Measurements on SiO2 (amorphous) find an electron affinity of 0.9 eV (300 K, approximate). DFT-r2SCAN gives the (0001) face of alpha-quartz silicon(IV) oxide (7.4 Å thick layer) an E_vac − E_CBM of 4.82 eV.